We ran SevenNet-l3i5 (machine-learned potential) on Zn<sub>2</sub>SiGeAs<sub>4</sub> in Ama2 and found that its bulk modulus is 58 GPa. When the (010) surface of MnFe2Co8Ni in Cmm2 (10.5 Å film) is calculated with GGA-PBEsol, the mean distance to the nearest neighbour is 2.416 Å, the distance between the film's outermost nuclei is 8.949 Å and the shortest distance between two atoms is 2.397 Å.